* HInSe (P1̄): rev-vdW-DF2 Hill shear modulus 7.91 GPa, Young's modulus (Voigt–Reuss–Hill average) 19.24 GPa, VRH Poisson's ratio 0.216
* Ga2SnTe (I-42d): PET-OMat-S (machine-learned potential) Hill shear modulus 19.10 GPa, Young's modulus (Voigt–Reuss–Hill average) 48.54 GPa, elastic constant C11 52.05 GPa, elastic constant C12 28.29 GPa, elastic constant C13 25.82 GPa, elastic constant C33 53.57 GPa
* AgCo₂Zr₂ (Immm): PET-OMat-S (machine-learned potential) Hill shear modulus 26.78 GPa, Young's modulus (Voigt–Reuss–Hill average) 75.37 GPa, VRH Poisson's ratio 0.407, aggregate compressional wave velocity VP 4.575 km s⁻¹, aggregate shear-wave velocity VS 1.811 km s⁻¹, Debye temperature derived from elastic moduli 239.5 K
* AsCdOY (P4/nmm), on the lattice of YZnAsO: MACE-MPA-0 (machine-learned potential) Hill shear modulus 31.33 GPa, Young's modulus (Voigt–Reuss–Hill average) 85.83 GPa, elastic constant C11 186.7 GPa, elastic constant C12 114.9 GPa, elastic constant C13 83.45 GPa, elastic constant C33 112.1 GPa